Computed values

According to rMS-RPBEl, the (110) face of V-Cr-Mn compound VCr2Mn in F-43m (4.0 Å thick layer) (remark: doubtful: the cells may be in different spin or electronic states, so their differences needn't come from the stated change) has a WF of 4.26 eV.

According to PBEsol, Cl at the S position (site 1 of 3) in a sheet of InAlS3 (indium aluminum sulfide) (site fraction 1/24) (remark: doubtful) has a WF of 4.50 eV.

At the LDA level, the (100) Pd2Te2SeS surface in P2_1 (12.2 Å thick layer) shows a WF of 4.99 eV.

At the r2SCAN level, the (110) face of Y-Zn-In compound Y8Zn2In in C2/m (14.4 Å thick layer) shows a WF of 2.83 eV.

According to HSE06+D3(BJ), a freestanding sheet of HfTiVSe6 (hafnium titanium vanadium selenide) in Cm (1 monolayer) has a WF of 6.17 eV.

At the r2SCAN level, the (100) surface of WTaAs3 in C2/m (5.5 Å film) shows a WF of 5.01 eV.

At the r2SCAN level, the (100) face of SrMnSb2 (strontium manganese antimonide) in P4/nmm (4.4 Å thick layer) (remark: not the ground state) shows a WF of 3.93 eV.

At the HISS level, the (110) face of Y-Sc-Cu compound Y5ScCu4 in P4/mmm (9.7 Å thick layer) shows a WF of 3.12 eV.